Simulation summary

* copper(I) sulfide (Cu<sub>2</sub>S) (Pn-3m, cubic): HSE06 lowest optical phonon frequency at Γ (imaginary shown as negative) 39.30 cm^-1
* La2GaSi (Pmc21): PBEsol lowest optical phonon frequency at Γ (imaginary shown as negative) 61.45 cm^-1, λ 0.527, electronic mean free path ℓ at 300 K 2.347 nm
* Zr2P2O (C2/m), -1% biaxial strain in the (100) plane: r²SCAN lowest optical phonon frequency at Γ (imaginary shown as negative) 103.8 cm^-1
* Bi2O2S (P-3m1), +2% biaxial strain in the (0001) plane, other dimensions held: r²SCAN lowest optical phonon frequency at Γ (imaginary shown as negative) 48.95 cm^-1
* NaSnGaF<sub>6</sub> (P3, trigonal): r2SCAN+rVV10 lowest optical phonon frequency at Γ (imaginary shown as negative) 86.21 cm^-1
* Ti5Cr (Cmmm): r²SCAN lowest optical phonon frequency at Γ (imaginary shown as negative) -30.58 cm^-1
* ordered Hg<sub>0.4</sub>Zn<sub>0.6</sub>S (R3m, rhombohedral), +1% uniaxial strain along [11-20]: r²SCAN lowest optical phonon frequency at Γ (imaginary shown as negative) 21.76 cm^-1
* InAl2N3 (P-3m1), at 1.5 GPa: PBEsol lowest optical phonon frequency at Γ (imaginary shown as negative) 156.8 cm^-1, lattice thermal conductivity at 300 K, averaged over x, y and z 15.60 W/(m K), lattice thermal conductivity κ<sub>⊥</sub> (normal to c) at 300 K 16.65 W/(m K), c-axis κ<sub>lat</sub> at 300 K 13.50 W/(m K), lattice thermal conductivity (κ<sub>xx</sub> + κ<sub>yy</sub> + κ<sub>zz</sub>)/3 at 300 K with one isotope per element 15.62 W/(m K)
* ordered In<sub>0.5</sub>Ga<sub>0.5</sub>Y<sub>2</sub>N<sub>3</sub> (Cm, monoclinic): PBEsol lowest optical phonon frequency at Γ (imaginary shown as negative) 89.03 cm^-1
* Pd<sub>3</sub>AgCu<sub>2</sub> (P-3m1, trigonal): EAM (force field) lowest optical phonon frequency at Γ (imaginary shown as negative) 42.96 cm^-1
* Ba<sub>2</sub>PdLi (R3m, rhombohedral), on the lattice of Ba2NiLi: HSE06 (remark: doubtful: differences from other cells or methods may come from unequal k-meshes, smearings or other settings) lowest optical phonon frequency at Γ (imaginary shown as negative) 46.24 cm^-1
* PbZn3S2Se2 (Pm): PET-MAD-S 1.6 (machine-learned potential) lowest optical phonon frequency at Γ (imaginary shown as negative) 36.83 cm^-1
* molybdenum diphosphide (MoP<sub>2</sub>) (C2/m, monoclinic), at 3 GPa: PBEsol lowest optical phonon frequency at Γ (imaginary shown as negative) 187.8 cm^-1
* Be<sub>2</sub>CuAlTe<sub>4</sub> (I-42m, tetragonal), at 4.5 GPa: r²SCAN lowest optical phonon frequency at Γ (imaginary shown as negative) 76.63 cm^-1, average electronic part of the relative permittivity 7.744, orientationally averaged refractive index in the long-wavelength limit 2.783
* RhNiSb (P4/nmm, tetragonal): PET-OMat-S (machine-learned potential) lowest optical phonon frequency at Γ (imaginary shown as negative) 72.95 cm^-1
* ordered Na<sub>0.5</sub>Li<sub>0.5</sub>O (P-6m2, hexagonal): HISS lowest optical phonon frequency at Γ (imaginary shown as negative) 42.57 cm^-1
* Mg<sub>4</sub>PdSn (I422, tetragonal), on the lattice of Mg4PdAl: HSE06 lowest optical phonon frequency at Γ (imaginary shown as negative) 87.70 cm^-1
* TlGeI<sub>3</sub> (R-3, rhombohedral), on the lattice of TlSnI3: PBEsol lowest optical phonon frequency at Γ (imaginary shown as negative) 19.50 cm^-1
* TaNbCu3Al3 (P4mm), +3% biaxial strain in the (001) plane, other dimensions held: PET-OMAD-S (machine-learned potential) lowest optical phonon frequency at Γ (imaginary shown as negative) 92.42 cm^-1
* MoCrN (P4/nmm), on the lattice of NbCrN: MACE-MPA-0 (machine-learned potential) lowest optical phonon frequency at Γ (imaginary shown as negative) 82.47 cm^-1
* Ga<sub>2</sub>N (R-3m, rhombohedral): r²SCAN lowest optical phonon frequency at Γ (imaginary shown as negative) 27.44 cm^-1
* TiCuB (Cmcm, orthorhombic), -2.25% biaxial strain in the (001) plane, other dimensions held: PBEsol lowest optical phonon frequency at Γ (imaginary shown as negative) 199.2 cm^-1
* SnCd4Se2Te3 (Cm), on the lattice of SnGe4Se2Te3: PBEsol lowest optical phonon frequency at Γ (imaginary shown as negative) 36.45 cm^-1
* Sc<sub>6</sub>InYN<sub>8</sub> (R3m, rhombohedral): PET-OMat-S+D3(BJ) (machine-learned potential) lowest optical phonon frequency at Γ (imaginary shown as negative) 72.11 cm^-1, lattice thermal conductivity at 300 K, averaged over x, y and z 13.11 W/(m K), lattice thermal conductivity κ<sub>⊥</sub> (normal to c) at 300 K 15.36 W/(m K), c-axis κ<sub>lat</sub> at 300 K 8.604 W/(m K), lattice thermal conductivity (κ<sub>xx</sub> + κ<sub>yy</sub> + κ<sub>zz</sub>)/3 at 300 K with one isotope per element 13.11 W/(m K)